Task: estimate the r²SCAN result for MnSn2 in P4/mmm (remark: not the ground state; without LO-TO splitting).
Answer: ω_max(Γ) 194 cm-1